{"formula": "Sr4RuIrO8", "sg": "C2/m", "case": "-3% biaxial strain in the (010) plane", "xc": "r²SCAN", "remark": "doubtful", "net spin moment [μ_B/atom]": 0.11}
{"formula": "Li₂Ni₃SbO₈", "sg": "R-3m, rhombohedral", "xc": "CHGNet 0.3.0 (machine-learned potential)", "V/N [Å³/atom]": 10.6}
{"formula": "α-PbO2-type MgF₂", "xc": "PBEsol", "bulk modulus B0 [GPa]": 95, "experimental value": "bulk modulus 69 GPa (α-PbO2 type)"}
{"formula": "Cr₄CN₃", "sg": "Pm-3m, cubic", "xc": "PBEsol", "remark": "not the ground state; doubtful", "spin polarization near EF [%]": 30.10, "elastic stiffness coefficient c11 [GPa]": 573.8, "elastic stiffness coefficient c12 [GPa]": 153.2, "Hill-averaged Poisson ratio": 0.302, "polycrystalline longitudinal sound velocity [km/s]": 8.462}
{"formula": "Ga₅As₄Sb", "sg": "I-4m2, tetragonal", "xc": "PET-OMAD-S (machine-learned potential)", "lowest zone-center optical phonon frequency (negative if imaginary) [1/cm]": 51.68}
{"formula": "In2Ga2P3As", "sg": "R3m", "case": "+1.5% uniaxial strain along [0001]", "xc": "r²SCAN", "harmonic mean of the directional hole effective masses [m0]": 0.170, "strain-induced change in total energy [meV atom⁻¹]": 2.182, "uniaxial stress σ (positive in tension) [GPa]": 2.046}
{"formula": "TlGaBi₂", "sg": "P4/mmm, tetragonal", "case": "-0.8% [100] uniaxial strain", "xc": "PBEsol", "remark": "doubtful", "⟨vF⟩ [10⁵ m/s]": 6.332}
{"formula": "C", "sg": "R-3m, rhombohedral", "case": "+0.5% [11-20] uniaxial strain", "xc": "LDA", "strain-induced change in total energy [meV atom⁻¹]": 0.693, "uniaxial stress σ (positive in tension) [GPa]": 5.095}
{"formula": "NiAgCu₂", "sg": "P2, monoclinic", "case": "+3% biaxial strain parallel to (001)", "xc": "PBEsol", "electronic density of states near the Fermi level (within about 0.2 eV) [states/eV per atom]": 0.539, "strain-induced change in total energy [meV atom⁻¹]": 19.08, "mean biaxial stress (tension positive) [GPa]": 7.558}
{"formula": "In₂SeS", "sg": "Pm, monoclinic", "case": "uniaxial strain ∥ [100]: -3%, transverse dimensions constant", "xc": "PBE+D3(BJ)", "lowest zone-center optical phonon frequency (negative if imaginary) [1/cm]": 40.72}
{"formula": "Co₃PdSi₄", "sg": "R3, rhombohedral", "case": "(10-10) plane strained biaxially by +2%, remaining dimensions unchanged", "xc": "GFN1-xTB (tight binding)", "strain-induced change in total energy [meV atom⁻¹]": 10.11, "mean biaxial stress (tension positive) [GPa]": 6.082}
{"formula": "Ru₂IrNi", "sg": "Pmm2, orthorhombic", "xc": "PBE", "electronic density of states near the Fermi level (within about 0.2 eV) [states/eV per atom]": 1.281, "⟨vF⟩ [10⁵ m/s]": 2.952}